Computed values

crystal & space group & method & remark & formation energy [eV per atom] \\
\hline
monoclinic NiSeO3F & P21/c & PBE+U & - & -1.34 \\
rhombohedral ZnCaO2 & R-3m & PBEsol & - & -2.18 \\
PdNiSi2 & P21/m & MACE-MPA-0 (machine-learned potential) & - & -0.52 \\
LiMnC2O6 & R32 & PBE & - & -1.52 \\
GeSb2S4 & I-4m2 & WC & - & -0.30 \\
orthorhombic CoPdSi2 & Pmc21 & PBE & - & -0.55 \\
Ga3AlN2As2 & Cmm2 & LDA & doubtful: it includes the strain energy of another functional's geometry & -0.36 \\
orthorhombic MgB2Ge2 & Pnnm & PBE & doubtful: it includes the strain energy of another functional's geometry & 0.32 \\
tetragonal ZnHgSb & P4/nmm & PET-OMAD-S (machine-learned potential) & doubtful: it relaxed to a cell whose proportions differ from the given one's by over 8% & 0.07 \\
monoclinic SnGe7Si4 & Cm & MACE-MPA-0 (machine-learned potential) & - & 0.04 \\
monoclinic Al5CuCo & Cm & PBE & doubtful: it includes the strain energy of another functional's geometry & -0.13 \\
tetragonal SiAl2 & I4/mmm & PET-OMAD-S (machine-learned potential) & - & 0.11 \\
orthorhombic In5Y3N8 & Cmm2 & PBE & doubtful: it includes the strain energy of another functional's geometry & -0.44 \\
cubic PbCdNa2 & F-43m & PET-OMat-S (machine-learned potential) & - & -0.14 \\
CoCuAl2 & P4/mmm & PBEsol & - & -0.41 \\
trigonal TaSiC2 & P3m1 & PET-OMAD-S (machine-learned potential) & - & -0.03 \\